Within binary-encounter-Bethe (BEB) theory on Hartree-Fock orbitals with an ωB97M-V threshold, gaseous BClBr (name: bromochloroboron) (remark: not checked against measurements) is found to have a total electron impact ionisation cross-section at 10 eV of 0.174 Å², a total electron impact ionisation cross-section at 12 eV of 0.406 Å², a total electron impact ionisation cross-section at 15 eV of 1.43 Å², a total electron impact ionisation cross-section at 20 eV of 3.61 Å², a total electron impact ionisation cross-section at 30 eV of 6.40 Å² and a total electron impact ionisation cross-section at 50 eV of 8.45 Å². A surface O atom (bonded to 3 Mo, and to W of the adsorbate; 0.1 Å above the adsorbate-free surface's top heavy atom; one of 2 alike) beside the adsorbed product of the step WF6 → WF5* + F* on Mo(110)-(2×1) with 0.5 ML of O in threefold hollow sites (θ = 0.89 nm⁻²) was studied in r2SCAN+rVV10 (remark: the product may have lower forms), where its shortest O–Mo bond length equals 2.10 Å, its max. O-Mo bond distance equals 2.14 Å and its substrate–adsorbate bond distance d(O–W) equals 2.05 Å. the gas-phase reaction PdMe2(tmeda) → PdMe(tmeda) + Me (tmeda: tetramethylethylenediamine) was studied in PBE0-D3(BJ) (remark: not checked against measurements), where its enthalpy of bond dissociation at 298 K equals 251.0 kJ/mol and its reaction entropy at 298 K and 1 bar equals 182 J/(mol K). Within LAK on r2SCAN geometries, GaAs (F-43m) with Zn on 3.7% of the Ga sites (8.1×10²⁰ cm⁻³) (periodic array of neutral dopants, at the undoped r2SCAN lattice, no spin-orbit coupling) (remark: not checked against measurements) is found to have a rigid-band E_V − E_F of the undoped host at the same hole density of 0.247 eV and a D(E_F) for rigid bands of the pure host at matched hole density of 5.2e+21 per eV per cm³. Within RPBE on rescaled rev-vdW-DF2 geometries, Al_Ir in IrSi(011) (Si-terminated, site depth 0.6 Å) (cell edges b₀ < a₀ < c₀, Al sits off the site in the optimized structure) (remark: the same calculation in rev-vdW-DF2 missed its lab check on pure metals) is found to have a substitutional energy of Al at the Ir site (μ_Al and μ_Ir from the pure solids) of 0.60 eV. the aqueous conversion of [MoO2(C2H2O3)(OH)(H2O)]⁻ (distorted octahedral, singlet, ligand bound by 1 alcohol O and 1 carboxyl O) to [MoO3(C2H3O3)(H2O)]⁻ (octahedral, singlet, ligand bound by 1 alcohol OH and 1 carboxyl O, protonated at coordinated alcohol O) (balanced by liquid water; ligand, in any protonation state: glycolate) was studied in ωB97M-V/SMD//B3LYP-D4 with no outer waters (remark: not checked against measurements), where its ΔG⦵ at 25 °C equals 23.7 kJ/mol. Within optB88-vdW//r2SCAN+rVV10, RuO4 adsorbed on a full inhibitor layer of thiophene (bound by thiophene → C4H4S*; 2.5 per nm²), less one molecule per cell, on bare ruthenium(0001) (A = 1.57 nm² per cell) (remark: not checked against measurements) is found to have a molecular adsorption energy, E(surface + molecule) − E(surface) − E(molecule) of -3.40 eV. Within rev-vdW-DF2, the AlN(10-10)-supported Cu_5 cluster (bare support) (lowest-energy structure found, unreacted with the surface) (remark: the same calculation in r2SCAN+rVV10 missed its lab check) is found to have an energy gain per atom on clustering of isolated adatoms (positive if clustering is favorable) of 0.72 eV, an E_(N−1) + E_1 − E_N (adsorbed clusters and isolated adatom) of 1.07 eV, a formation energy per atom with respect to bulk metal of 0.74 eV, an E_b = (E_slab + n E_atom − E_cluster/slab)/n of 2.86 eV and an energy required to break up into separate 3- and 2-atom clusters on the surface of 0.84 eV. The F_O defect in corundum-type gallium(III) oxide (defect charge +1, conc. 1E20 cm-3, w/o free-carrier scattering, directional avg.) was studied in r2SCAN + T-matrix and Boltzmann transport (remark: this method missed its lab check on dopants that give free carriers; the defect's scattering is probably a little low), where its κ_lat(200 K) equals 26.8 W/(m·K), its κ_lat(400 K) equals 11.4 W/(m·K) and its κ_lat(600 K) equals 7.42 W/(m·K). Within r2SCAN+rVV10, an isolated slab with 6 metal-atom layers built from bulk P21/c Hf0.5Zr0.5O2 in the (001) orientation (Hf and Zr on alternating planes, each surface covered with 2 HF per 27 Å² cell) (remark: not checked against measurements; sensitive to the arrangement of H) is found to have a distance between cation planes 1 and 2, counting from the side with the higher vacuum potential of 2.623 Å, a distance between cation planes 2 and 3, counting from the side with the higher vacuum potential of 2.607 Å, a distance between cation planes 3 and 4, counting from the side with the higher vacuum potential of 2.611 Å, a distance between cation planes 4 and 5, counting from the side with the higher vacuum potential of 2.611 Å and a distance between cation planes 5 and 6, counting from the side with the higher vacuum potential of 2.642 Å. Within r2SCAN with HSE06 band edges, the Ru_i defect in zincblende boron nitride (remark: a lower state may be missing; an unsure finite-size correction; a charge may not be stable; such peaks were too low in GaN) is found to have a vertical emission energy for radiative hole capture by the +1 state of 2.97 eV. H bound to the Pd vacancy in Pd2Si (palladium silicide) in P-62m (lowest-energy Pd site, H coordinated by 2 Pd) was studied in r2SCAN, where its H vibrational energy ħω (lowest of three modes, frozen host lattice) equals 57 meV, its second-lowest of the three local vibrational mode energies of H (host atoms fixed) equals 138 meV and its energy of the highest of the three local vibrational modes of H in a frozen host lattice equals 140 meV. The etch step (*C)3SiH + HCl(g) → (*C)2SiHCl + *CH (HCl breaking the Si-C back bond) on (0001) face of 4H-SiC with one hydrogen atom bonded to every surface silicon atom (simulation cell of 0.98 nm²) was studied in HSE06-D3(BJ)//r2SCAN+rVV10 (remark: r2SCAN+rVV10 missed its lab check on barriers; on the hexagonally stacked one of this polytype's two terraces), where its reaction barrier measured from the adsorbed initial state equals 2.65 eV, its energy of the transition state with respect to the infinitely separated reactants equals 2.50 eV, its E_a,rev equals 1.49 eV and its ΔE‡_overall (maximum of E_j − E_i with state j after state i) equals 2.65 eV. Within LAK with a full core hole on r2SCAN geometries, an O atom (neighbours Ga at 1.81 Å (which has 4 O), Zn at 1.90 Å (5 O), In at 2.23 Å (6 O); 3.4 Å from the defect) at an O vacancy (charge 0; the missing O was bonded to 2 In and 1 Ga; nearest metals In at 1.7 Å, In at 2.3 Å, Ga at 2.4 Å, Ga at 3.1 Å and Zn at 3.5 Å) in amorphous phase of In-Ga-Zn-O with 3:1:2 cation stoichiometry (broadening of 1 eV, energy axis shifted so the ZnO peak matches experiment) (remark: not checked against measurements; a learned potential made the glass; it may ionize in a larger cell) is found to have a σ_peak (O K-edge absorption, 1st of 3 peaks) of 0.85 Mb, an O K-edge XAS intensity at the top of peak 2 of 3 (as a cross section) of 0.83 Mb and an O K-edge absorption cross section at the 3rd of 3 peaks of 0.45 Mb. A Cl atom (in AlCl2; bonded to Al) of reacted AlCl3 (split into AlCl2 (on Rh) and Cl (on Rh)) on clean (111) surface of rhodium (θ = 1.01 nm⁻²) was studied in RPBE ΔSCF on r2SCAN+rVV10 geometries (remark: its lab check passed, but had no case like this; other products may be lower), where its Fermi-referenced Cl 2p3/2 XPS binding energy calibrated to a single measured peak equals 198.48 eV. An O atom (bonded to 4 In; 3.32 Å from the defect) at an O vacancy holding one H (charge -1; as H on metal; the missing O was bonded to 2 In and 2 Zn; nearest metals Ga at 1.6 Å, In at 1.6 Å, Zn at 2.1 Å, Ga at 3.2 Å and Zn at 3.4 Å) in amorphous phase of In-Ga-Zn-O with 3:1:1 cation stoichiometry was studied in r2SCAN (remark: not checked against measurements; a learned potential made the glass; it may ionize in a larger cell; metals trap two of the electrons, and in HSE06 such forms are almost never as stable as charge +1; without the cell's charged background, about 0.2 eV higher per unit of positive charge; with the core hole its sign may differ), where its initial-state chemical shift of the O 1s binding energy from its mean in the defect-free film equals -0.02 eV and its initial-state O 1s core-level binding energy shift relative to the same atom in the defect-free structure equals -0.28 eV. Within ωB97X-D3(BJ), the gas-phase oxidative addition CoCp(CO) + SiH4 → CoH(SiH3)Cp(CO) is found to have an entropy of reaction at 298 K and 1 bar of -161.2 J/(mol K) and a ΔZPE_rxn of 12.6 kJ/mol. Off-center Cl_W in W5Si3 (pentatungsten trisilicide) in I4/mcm (Wyckoff position 4b (W)) was studied in LAK + defect scattering theory (remark: not checked against measurements; spin-orbit coupling would change it), where its Δρ_0,avg/c in the dilute limit equals 64.3 μΩ cm per at.%. YReB4 in Pbam (r²SCAN meta-GGA geometry, axes labelled b, a, c from longest to shortest) was studied in PBEsol + Boltzmann transport with a constant mean free path (remark: the same calculation in r2SCAN missed its lab check; the mean Hall coefficient's sign depends on the scattering that is assumed), where its initial slope dρ_H/dB of the ordinary Hall resistivity for B ∥ a at 295 K (negative if electron-like) equals -1.01 ×10⁻¹⁰ m³/C, its ordinary Hall coefficient R_0 at 295 K in a weak field parallel to b (negative for electron-like carriers) equals -3.68 ×10⁻¹⁰ m³/C, its weak-field ordinary Hall constant at 295 K for a c-axis field (positive if hole-like) equals -4.06 ×10⁻¹⁰ m³/C and its ordinary R_H at 295 K (low-field limit, directional average, negative if electron-like) equals -2.92 ×10⁻¹⁰ m³/C. Within PBE0-D3(BJ)/SMD//B3LYP-D4 with no outer waters and a literature proton hydration energy, the aqueous-phase H⁺ dissociation step from C3H6NO2S⁻ to C3H5NO2S²⁻ (ligand, in any protonation state: L-cysteinate) (remark: the same calculation in ωB97M-V/SMD missed its lab check; the method's mean absolute error on like measurements is 3.8 log units) is found to have a pKa value at 25 °C of 20.5. Within r2SCAN+rVV10, Cu_2/α-cristobalite SiO2(101), Cl coverage 4.9 per nm² (most stable three-dimensional or standing geometry) is found to have a shortest intracluster Cu–Cu distance of 2.20 Å, a closest contact with a surface Cl atom of 2.23 Å, a net Bader charge of the cluster of 0.01 e, a net Hirshfeld spin moment of the cluster of 0.0 μB and an energy to detach the cluster from the support with its shape held frozen (positive if bound) of 0.66 eV. Within HSE06, low-density amorphous InGaZnO4 (5.24 g/cm³) with one O atom replaced by F (O site originally coordinated by Ga (1.83 Å), Zn (1.98 Å) and In (2.05 Å), E_F at the CBM, referenced to ½F2 and ½O2) (remark: a learned potential made the glass; not checked against measurements; one site in one model) is found to have a formation energy in charge state +1 of -0.73 eV. Within RPBE, the N2H4 adsorption complex on clean Cu(111) (molecular adsorption, coverage 1.14 nm⁻²) is found to have a minimum N-Cu distance between adsorbate N and surface Cu of 2.31 Å. Within ωB97X-D3(BJ), gaseous Al(iBu)3⁺ (doublet, cation of: triisobutylaluminium (TIBA)) is found to have a shortest Al–C bond length (central atom to ligand) of 1.930 Å, a maximum Al–C distance (central atom to ligand) of 2.227 Å, a smallest carbon–aluminum–carbon angle of 103 degrees and a widest C–Al–C angle of 149 degrees.